Calculated properties

With r2SCAN ΔSCF on r2SCAN+rVV10 geometries, we obtain for a C atom (bonded to 2 H, C and Al, and to Mo of the surface; one of 3 alike) of intact adsorbed AlEt3 on bare Mo(110) (coverage 0.89 per nm²) (remark: not checked against measurements; at best metastable, as a reacted form is lower) a core-level C 1s binding-energy shift (relative to C bonded to 2 H, C and Al in gaseous AlEt3, after adding the adsorbate-free surface's work function) of -1.15 eV, an initial-state part of the C 1s shift (relative to C bonded to 2 H, C and Al in gaseous AlEt3, after adding the adsorbate-free surface's work function) of 1.64 eV and a final-state (screening) part of the C 1s shift (relative to C bonded to 2 H, C and Al in gaseous AlEt3, after adding the adsorbate-free surface's work function) of -2.79 eV.
Calculations on a C atom (bonded to 2 H, O and C) of intact adsorbed EtOH on Ru(0001) surface with a 1/4 ML p(2×2) oxygen adlayer in hcp hollow sites (adsorbed at a surface density of 0.99 × 10¹⁴ per cm²) with PBEsol ΔSCF on r2SCAN+rVV10 geometries (remark: not checked against measurements) yield a core-level C 1s binding-energy shift (relative to C bonded to 2 H, O and C in gaseous EtOH, after adding the adsorbate-free surface's work function) of -0.74 eV.
With HSE06 ΔSCF on r2SCAN+rVV10 geometries, we obtain for a C atom (in C2H6Al; bonded to 3 H and Al; one of 2 alike) of reacted AlMe3 (split into C2H6Al (on F) and CH3 (on Al)) on F-terminated amorphous Al2O3 (7.2 F nm⁻²) (adsorbed at a surface density of 0.90 × 10¹⁴ per cm²) (remark: not checked against measurements; one small patch, and a learned potential made the glass; the surface is metastable, as it has a lower form; other products may be lower) a core-level C 1s binding-energy shift (relative to C bonded to 3 H and Al in gaseous AlMe3) of 0.35 eV.
Calculations on a C atom (in C3H10N, which has no bond to the surface; bonded to 2 H, N and C) of reacted HNEtMe (turned into C3H10N (with H from the slab, with no bond to the surface)) on SiO2(0001) (α-quartz, 9.7 geminal silanols/nm²) (adsorbed at a surface density of 0.70 × 10¹⁴ per cm²) with PBEsol ΔSCF on r2SCAN+rVV10 geometries (remark: not checked against measurements; other products may be lower) yield a core-level C 1s binding-energy shift (relative to C bonded to 2 H, N and C in gaseous HNEtMe) of 1.11 eV.